## (10-10)-oriented trigonal As2In6N3P surface (P31m), 5.8 Å thick film
r2SCAN+D4 results
calculated minimum direct band gap: 0.798 eV

## rhombohedral Ge3La8Se5 (R-3m), neutral selenium vacancy (site 2 of 3), calculated in a cell of 32 atoms
r2SCAN+SOC results
density of electronic states g(E) within roughly 0.4 eV on either side of the Fermi level: 0.367 states/eV per atom

## (0 0 1)-oriented orthorhombic iron dititanate surface (Cmcm), 15.0 Å thick film
PET-OMat-S (machine-learned potential) results
specific surface energy: 0.97 J/m²

## hexagonal intermetallic CrIr5 (P-62m)
DFT (PBEsol) results
lattice parameter a: 4.685 Å
c-axis length: 4.295 Å
crystal density: 20.61 g/cm^3
average nearest-neighbor distance ⟨dNN⟩: 2.649 Å
minimum distance between any two atoms: 2.642 Å